Calculations on rhombohedral ordered K0.5Na0.5PbCl3 in R3 with r2SCAN+rVV10 yield a conduction-band effective mass of 1.10 m0.

With HSE, we obtain for triclinic C11H13N5O4S in P-1 a theoretical E_g of 3.96 eV.

Calculations on tetragonal SrAu2Br8 in I422 with r2SCAN+rVV10 shifted to the HSE06 gap yield a refractive index in the long-wavelength limit of 2.37, an electronic dielectric constant of 5.60, a n(589 nm) of 3.01, an optical birefringence (λ → ∞) of 0.362, a birefringence at 589 nm of 1.404 and a photon energy at which the direct absorption coefficient reaches 1 μm⁻¹ of 1.75 eV.

With r2SCAN+U, we obtain for orthorhombic PuBrF2 in Cmcm a nearest-neighbour Pu–F distance of 2.41 Å and a nearest-neighbour Pu–Br distance of 3.01 Å.

Calculations on hexagonal V4CoAuC2 in P-6m2 with r²SCAN yield a nearest-neighbour V–C distance of 1.99 Å, a nearest-neighbour V–Co distance of 2.59 Å and a nearest-neighbour V–Au distance of 2.81 Å.

With r²SCAN, we obtain for CsPTeO5 in P-1 a valence-band hole effective mass at an angle of 9° to a of 1.6 m0, an effective mass of holes at 15° to the c-axis of 3.6 m0 and an effective mass of holes normal to the (010) plane of 17 m0.

Calculations on Na2YF6 in P-62m with HSE yield a theoretical band gap in one spin channel of 10.37 eV.

With r²SCAN, we obtain for tetragonal Sc2AgIn in P4/mmm a zz component of the In electric-field-gradient tensor in its principal axis system of -7.83 ×10²¹ V/m², a η_Q(In) of 0.00, a magnitude of C_Q(In) of 146 MHz and a highest-frequency In NQR line of 24.4 MHz.

Calculations on hexagonal YHfCoAs2 in P63mc with r²SCAN yield an effective hole mass parallel to the ab plane of 0.43 m0 and a c-axis hole effective mass of 0.46 m0.

With r²SCAN, we obtain for Pd2Ag3Au2 in C2/m a second-order elastic constant C46 of 1.5 GPa.

With r²SCAN, we obtain for monoclinic Y3Zn3Al in C2/m an absorption cross section per unit volume of a small sphere in water from 400 to 700 nm of 26 μm²/μm³ and an absorption cross section per unit volume of a small sphere in water from 700 to 1350 nm of 6.0 μm²/μm³.

Calculations on monoclinic Na3Pr(BO3)2 in P21/c with r²SCAN yield an electron m* at 8° relative to the a–b plane normal of 0.53 m0, an effective mass of electrons at an angle of 8° to the crystallographic a axis of 0.56 m0 and an electron effective mass along b of 0.59 m0.

With r2SCAN+rVV10, we obtain for tetragonal LaAuSb2 in P4/nmm a N(E_F) of 0.24 per eV per atom.

With r²SCAN, we obtain for tetragonal Ca2Pt3AgGa4 in P-4m2 an occupation n_5d per Pt atom of 9.1, a centre of gravity of the occupied Pt 5d states with respect to the Fermi energy of -3.60 eV, an occupation n_4d per Ag atom of 9.7, a centre of gravity of the occupied Ag 4d states with respect to the Fermi energy of -5.57 eV, an occupation n_4s per Ga atom of 1.3 and a centre of gravity of the occupied Ga 4s states with respect to the Fermi energy of -6.78 eV.

Calculations on rhombohedral Eu2PI in R-3m with r2SCAN+rVV10 yield an unscreened intraband plasma energy of 0.80 eV, a lowest of the three principal unscreened plasma energies of 0.63 eV, a fraction of incident sunlight absorbed by an opaque specimen of 77 %, a luminous transmittance of a 10 nm thick film of 67 % and an average interband ε₂ between 800 and 2500 nm of 6.2.

With r²SCAN, we obtain for rhombohedral La8C3NCl4 in R-3m a nearest-neighbour La–N distance of 2.60 Å, a nearest-neighbour La–C distance of 2.63 Å and a nearest-neighbour La–Cl distance of 3.14 Å.

With r²SCAN, we obtain for monoclinic Sr2AgAu in P21/m a bare plasma frequency ω_pl of 3.98 eV, an RMS Fermi velocity of 5.40 ×10⁵ m/s, a ρ_0 × λ of 18.3 ×10⁻¹⁶ Ω m², a lowest Drude plasma frequency of 3.47 eV, a ħω_p (max) of 4.74 eV and an electrical resistivity times electron mean free path (ρ·λ) for transport along the best axis of 13.6 ×10⁻¹⁶ Ω m².

Calculations on monoclinic K2InPuBr6 in P21/c with r2SCAN+U yield an average QTAIM charge of K of 0.87 e, an average QTAIM charge of In of 0.75 e, an average QTAIM charge of Pu of 1.94 e and an average QTAIM charge of Br of -0.74 e.

With r²SCAN, we obtain for Mg5Au4Zn4 in I4/m a nearest-neighbour Au–Zn distance of 2.62 Å and a nearest-neighbour Mg–Au distance of 2.68 Å.

Calculations on orthorhombic Sr5Sn2P6 in Pbam with r2SCAN+rVV10 yield a first-order pressure coefficient of the electronic gap of 15.0 meV/GPa, a theoretical band gap volume deformation potential of -0.75 eV, a theoretical derivative of the smallest direct gap with respect to ln V of -0.82 eV and a hydrostatic bulk modulus of 50.1 GPa.

With r²SCAN, we obtain for Ni3Zn in Pm-3m an occupation n_3d per Ni atom of 8.9, a centre of gravity of the occupied Ni 3d states with respect to the Fermi energy of -1.88 eV, an occupation n_3d per Zn atom of 10 and a centre of gravity of the occupied Zn 3d states with respect to the Fermi energy of -7.27 eV.

Calculations on tetragonal Cr2PaTiO8 in I-4m2 with r2SCAN+U shifted to the HSE06 gap yield a refractive index at 589 nm (E ⊥ c) of 2.55 and an index of refraction along c at a wavelength of 589 nm of 2.74.

Calculations on orthorhombic Rb4Zn7As7 in Cmcm with r2SCAN+rVV10 yield an interband contribution to ε_2 at 3 eV of 7.6 and an interband contribution to ε_2 at 5 eV of 11.

Calculations on 3R-NbS2 in R3m with r2SCAN+rVV10 shifted to the HSE06 gap yield a refractive index in the long-wavelength limit of 4.48, an electronic dielectric constant of 20.1, a n(589 nm) of 2.90, an optical birefringence (λ → ∞) of 1.945, a birefringence at 589 nm of 0.652 and a photon energy at which the direct absorption coefficient reaches 1 μm⁻¹ of 0.67 eV.